First-principles data

With B3LYP-D4/C-PCM, we obtain for the second transition state in the aqueous cleavage of the Si-N bond of Si(CH3)(OH)2-NHSiH3 (a cluster model of SiCN) by F⁻ with NH4⁺ (3 further explicit waters, etchant at 1 mol/L, its parts already together, associative path; at this point: H transfer) a silicon–nitrogen separation along the bond to the leaving group of 1.896 angstrom and an imaginary frequency magnitude of 878 cm-1.
With B3LYP-D4/C-PCM, we obtain for the third transition state in the aqueous cleavage of the Si-N bond of Si(NHSiH3)(OH)2-NHSiH3 (a cluster model of silicon nitride) by OH⁻ with N(CH3)4⁺ (3 further explicit waters, etchant at 1 mol/L, its parts already together, associative path; at this point: Si-N breaks and H transfer) a silicon–nitrogen separation along the bond to the leaving group of 2.361 angstrom and an imaginary frequency magnitude of 103 cm-1.
Calculations on the second transition state in the aqueous cleavage of the Si-N bond of SiF3-NHSiF3 (a cluster model of silicon nitride) by HF with H3O⁺ (3 further explicit waters, etchant at 1 mol/L, its parts already together, associative path; at this point: H transfer) with B3LYP-D4/C-PCM yield a silicon–nitrogen separation along the bond to the leaving group of 1.826 angstrom and an imaginary frequency magnitude of 702 cm-1.
With B3LYP-D4/C-PCM, we obtain for the aqueous-phase intermediate of Si-N bond breaking in cluster Si(OH)3-NH2 (Si3N4 model) by HF2⁻ (6 further explicit waters, etchant at 1 mol/L, associative path; at this point: adduct) a silicon–nitrogen separation along the bond to the leaving group of 1.962 angstrom, a new Si–F bond length of 1.725 angstrom and an entering group–reaction centre–leaving group bond angle of 177 degrees.
With B3LYP-D4/C-PCM, we obtain for the intermediate of the aqueous H3PO4 reaction breaking the Si-N linkage in the SiN_x cluster model Si(OH)3-NHSiH3 (no further explicit waters, etchant at 1 mol/L, associative path; at this point: adduct) a silicon–nitrogen separation along the bond to the leaving group of 1.981 angstrom.
Calculations on the first transition state in the aqueous cleavage of the Si-N bond of Si(CH3)(NH2)2-NHSiH3 (a cluster model of SiCN) by HO2⁻ (keeping its O-O bond) (3 further explicit waters, etchant at 1 mol/L, associative path; at this point: Si-O forms) with B3LYP-D4/C-PCM yield a silicon–nitrogen separation along the bond to the leaving group of 1.745 angstrom, an imaginary frequency magnitude of 101 cm-1, a bond-forming Si–O distance of 2.284 angstrom and a ∠(incoming group···central atom–leaving group) of 79 degrees.
Calculations on the second intermediate in the aqueous cleavage of the Si-N bond of Si(NH2)F2-N(SiH3)2 (a cluster model of silicon nitride) by HF with HCl (3 further explicit waters, etchant at 1 mol/L, its parts already together, associative path; at this point: adduct) with B3LYP-D4/C-PCM yield a silicon–nitrogen separation along the bond to the leaving group of 1.786 angstrom, a new Si–O bond length of 1.962 angstrom and an entering group–reaction centre–leaving group bond angle of 177 degrees.
Calculations on intermediate 2 for HF2⁻/NH4⁺ cleavage of the Si–N bond in Si(CH3)(NH2)2–NHSiH3, a cluster model of SiCN, in water (3 further explicit waters, etchant at 1 mol/L, its parts already together, associative path; at this point: adduct) with B3LYP-D4/C-PCM yield a silicon–nitrogen separation along the bond to the leaving group of 1.726 angstrom, a new Si–F bond length of 1.730 angstrom and an entering group–reaction centre–leaving group bond angle of 90 degrees.